Computed values

* magnesium oxide (No. 166): BLYP computed band gap E_g 4.06 eV; vs observed: MgO (Fm-3m): band gap = 7.77 eV
* ordered Sc0.5Al0.5N (No. 160): HSE computed band gap E_g 4.20 eV
* AgCdBi (C2/m), on the lattice of AgZnBi: r2SCAN+SOC computed band gap E_g 0.00 eV
* neodymium copper silicide NdCuSi (No. 194): HISS computed band gap E_g 0.00 eV